Calculations on Al_Pt in a sheet of Hf1 Pt1 S6 Sn1 (site fraction 1/4) with DFT-PBEsol yield a substitution energy E_sub of -0.7 eV.
With DFT-HSE06, we obtain for W_Ag in Ag1 Ti2 [I4/mmm] (site fraction 1/9) a substitution energy E_sub of 1.2 eV.
With BEEF-vdW, we obtain for Sr_V in D022 vanadium trialuminide (site fraction 1/9) (remark: doubtful: it includes the strain energy of another functional's geometry) a substitution energy E_sub of 3.7 eV.
Calculations on Pb_Sn in Se5 Sn1 [C2/m] (site fraction 1/6) with DFT (LDA) (remark: doubtful: it includes the strain energy of another functional's geometry) yield a substitution energy E_sub of 1.0 eV.
With PET-OMAD-S (machine-learned potential), we obtain for Ge_Si in ordered MgSn0.5Si0.5N2 [I-42m] (site fraction 1/5) a substitution energy E_sub of 2.3 eV.
With vdW-DF-C09, we obtain for Cd substituting for Au in Co2AuSi4 [R-3m] (1 in 4) (remark: doubtful: it includes the strain energy of another functional's geometry) a substitution energy E_sub of 0.3 eV.
Calculations on a boron-on-zinc substitution in ZnHgCd₂Te₄ [No. 38] (1 in 4) with r²SCAN+D3(BJ)-ATM (remark: doubtful) yield a substitution energy E_sub of 3.5 eV.
Calculations on Pb_As in skutterudite iridium triarsenide (site fraction 1/24) with DFT-r2SCAN yield a substitution energy E_sub of 1.9 eV.
Calculations on Ru substituting for Mo (site 2 of 2) in beta′-MoO3 [P21/c] (1 in 8) with DFT (LDA) (remark: doubtful: it includes the strain energy of another functional's geometry) yield a substitution energy E_sub of 5.5 eV.
Calculations on Hf_Ti in Ga1 Ir2 Ti1 [P4/mmm] (site fraction 1/8) with DFT-PBEsol yield a substitution energy E_sub of -0.1 eV.
With PET-OMAD-S (machine-learned potential), we obtain for Ag_Al (11-fold site) in Al3 Cu2 [P-3m1] (site fraction 1/18) a substitution energy E_sub of -0.3 eV.
Calculations on Rh substituting for Pt in TiPtS4 [P-3m1] (1 in 6) with rVV10 yield a substitution energy E_sub of 0.0 eV.
With DFT-HSE06, we obtain for As_Sn in Rh1 Sn2 [I4/mcm] (site fraction 1/16) (remark: doubtful: it includes the strain energy of another functional's geometry) a substitution energy E_sub of 0.6 eV.
With DFT-r2SCAN, we obtain for Y_Gd (3-fold site) in C1 Gd3 I3 [P21/m] (site fraction 1/12) (remark: doubtful: it includes the strain energy of another functional's geometry) a substitution energy E_sub of -0.1 eV.
Calculations on Se_S (site 3 of 4) in Nb2 S8 Ta1 W1 [P-6m2] (site fraction 1/32) with HSE06+D3(BJ) (remark: doubtful: the cell isn't fully relaxed) yield a substitution energy E_sub of 0.3 eV.
With SG4, we obtain for Se_P in In2 Ni8 P1 [P4/mmm] (site fraction 1/4) (remark: doubtful: it includes the strain energy of another functional's geometry) a substitution energy E_sub of 1.6 eV.